{"compound": "α-quartz SiO2(0001) with 9.7 geminal silanols per nm²", "system": "N atom (in C12H31N4W; bonded to C and W; N-C 1.43 Å, N-W 1.76 Å) of reacted W(NtBu)2(NMe2)2 (turned into C12H31N4W (with H from the slab, on O)), coverage 0.70 per nm²", "method": "r²SCAN+rVV10", "remark": "other products may be lower", "height above the adsorbate-free surface's top heavy atom [Å]": 3.8}
{"compound": "bare, unpassivated (0001) surface of the α polymorph of Al2O3", "system": "Cl atom (bonded to Zr, and to Al of the surface; Cl-Zr 2.62 Å, Cl-surface Al 2.27 Å; one of 2 alike) of intact adsorbed ZrCl4, θ = 0.73 nm⁻²", "method": "r²SCAN+rVV10", "height above the adsorbate-free surface's top heavy atom [Å]": 2.4}
{"compound": "hydroxylated (-111) surface of monoclinic HfO2 with 2.3 terminal and 2.3 bridging OH groups per nm²", "system": "Cl atom (bonded to Mo, and to Hf of the surface; Cl-Mo 2.77 Å, Cl-surface Hf 2.56 Å) of intact adsorbed MoOCl4, θ = 0.76 nm⁻²", "method": "r²SCAN+rVV10", "remark": "partly dissociated, with a bond stretched by over 18%; a bond of the surface opens", "height above the adsorbate-free surface's top heavy atom [Å]": 1.0}
{"compound": "OH/H-terminated Si(100)-(2×1) (one of each per dimer, all OH on the same side of the dimer row)", "system": "N atom (bonded to 2 C and Ta; N-C 1.45 Å, N-Ta 2.06 Å; one of 4 alike) of intact adsorbed Ta(NMe2)5, θ = 0.85 nm⁻²", "method": "r²SCAN+rVV10", "height above the adsorbate-free surface's top heavy atom [Å]": 2.5}
{"compound": "uncovered (0001) face of ruthenium", "system": "C atom (bonded to 2 F and C, and to Ru of the surface; C-F 1.35 to 1.48 Å, C-C 1.50 Å, C-surface Ru 2.10 Å) of intact adsorbed hexafluorobutadiene, θ = 0.99 nm⁻²", "method": "r²SCAN+rVV10", "height above the adsorbate-free surface's top heavy atom [Å]": 2.0}
{"compound": "p(2×2)-O/Ir(111) (0.25 ML, fcc hollow)", "system": "C atom (bonded to N and 2 C; C-N 1.36 Å, C-C 1.40 to 1.41 Å) of intact adsorbed benzotriazole, θ = 0.98 nm⁻²", "method": "r²SCAN+rVV10", "height above the adsorbate-free surface's top heavy atom [Å]": 2.9}